DFT results

| formula | symmetry | functional | bulk modulus B_0 [GPa] |
|---|---|---|---|
| O1-NiO2 | P-3m1 | r2SCAN+rVV10 | 86 |
| Pr2CoAlO6 | R-3 | r²SCAN | 208 |
| TiNb | Fd-3m | PBE | 132 |
| Ba4Nb2O9 | Cm | r²SCAN | 81 |
| Pd2ZnAl | P4/mmm | r²SCAN | 163 |
| Ag3Au2Cd | P-62m | r²SCAN | 114 |
| GdNi3Sn2 | P6/mmm | r²SCAN | 117 |
| HfCo2Si2 | I4/mmm | PBE | 191 |